We ran r2SCAN+rVV10 on orthorhombic Cu2HgGeTe2Se2 (Fmm2, #42) and found that its plasma frequency is 0.58 eV, its rms Fermi velocity is 3.11 ×10⁵ m/s, its resistivity times mean free path is 564 ×10⁻¹⁶ Ω m², its lowest plasma frequency is 0.48 eV, its highest plasma frequency is 0.63 eV and its resistivity times mean free path along best axis is 435 ×10⁻¹⁶ Ω m².

We ran r2SCAN on Ca3YRh8 (R3m) and found that its wavelength (dip in reflectance) is 420 nm and its reflectance (dip in reflectance) is 54 %.